{"compound": "Mg5ZnSb4", "space_group": "Pm", "method": "AMSET without the carriers' screening of phonons (r²SCAN's bands fitted to HSE06's, with spin-orbit coupling)", "share of polar phonons in the pure crystal's scattering of electrons at 300 K [%]": 94, "ratio of the best axis's peak power factor with electrons at 300 K by AMSET to the worst axis's at that doping": 1.9, "peak power factor with electrons at 300 K by AMSET along the best axis [μW/(cm K²)]": 13.9, "conductivity with 10¹⁹ electrons per cm³ at 300 K by AMSET [S/cm]": 189, "mobility with 10¹⁹ electrons per cm³ at 300 K by AMSET [cm²/(V s)]": 118}
{"compound": "TiMo2", "space_group": "P-3m1", "system": "(01-11) surface", "method": "r²SCAN+rVV10", "surface energy [J/m²]": 2.89}
{"compound": "monoclinic Li3SmI6", "space_group": "C2/m", "method": "HSE06", "remark": "4f levels left out", "computed least direct gap [eV]": 3.95}
{"compound": "tetragonal ScMnRh2", "space_group": "P4/mmm", "system": "(2 1 2)-oriented surface", "method": "r²SCAN", "surface energy [J/m²]": 2.01}
{"compound": "tetragonal Mg2CuAgSb2", "space_group": "I-4c2", "system": "(1 0 0)-oriented surface", "method": "r²SCAN+rVV10", "surface energy [J/m²]": 0.81}
{"compound": "trigonal In9S10", "space_group": "P-3m1", "method": "r²SCAN", "volume [Å³ per atom]": 25.8}
{"compound": "rhombohedral AlSe", "space_group": "R3m", "method": "HSE06+D3", "computed least direct gap [eV]": 3.06, "density [g/cm³]": 3.68, "energy above competing phases [meV/atom]": 40}
{"compound": "tetragonal ordered ZnSe0.2S0.8", "space_group": "I-4", "system": "temperature: 300", "method": "r²SCAN", "lattice thermal conductivity along c at 300 K by the Boltzmann equation in r2SCAN [W/(m K)]": 22.22}